Simulation summary

Q: What does r²SCAN give for the Ta-Al pair (TaHf–AlHf) in monoclinic hafnium oxide (defect charge of 0) (remark: such values missed their lab check)?
A: The initial-state O 1s binding-energy shift from the perfect crystal (one atom 1.0 Å from the defect's centre) is 0.15 eV, the initial-state O 1s binding-energy shift from the perfect crystal (one atom 1.7 Å from the defect's centre) is -0.20 eV, the initial-state O 1s binding-energy shift from the perfect crystal (one atom 2.4 Å from the defect's centre) is -0.27 eV, the initial-state O 1s binding-energy shift from the perfect crystal (one atom 2.5 Å from the defect's centre) is 0.54 eV, the initial-state O 1s binding-energy shift from the perfect crystal (one atom 2.7 Å from the defect's centre) is -0.31 eV and the initial-state O 1s binding-energy shift from the perfect crystal (one atom 2.9 Å from the defect's centre, the lower in value of 2 sorts there) is -0.30 eV.

Q: What does r²SCAN give for the W-Mg pair (WHf–MgHf) in ordered Hf0.5Zr0.5O2 (Pc) (polar orthorhombic, layer-by-layer Hf/Zr ordering on (001), defect charge 0) (remark: such values missed their lab check)?
A: The initial-state O 1s binding-energy shift from the perfect crystal (one atom 0.9 Å from the defect's centre) is 1.41 eV, the initial-state O 1s binding-energy shift from the perfect crystal (one atom 2.0 Å from the defect's centre) is -0.35 eV, the initial-state O 1s binding-energy shift from the perfect crystal (one atom 2.4 Å from the defect's centre) is -0.45 eV, the initial-state O 1s binding-energy shift from the perfect crystal (one atom 2.5 Å from the defect's centre) is 0.71 eV, the initial-state O 1s binding-energy shift from the perfect crystal (one atom 2.6 Å from the defect's centre, the lower in value of 2 sorts there) is 0.21 eV and the initial-state O 1s binding-energy shift from the perfect crystal (one atom 2.6 Å from the defect's centre, the higher in value of 2 sorts there) is 0.72 eV.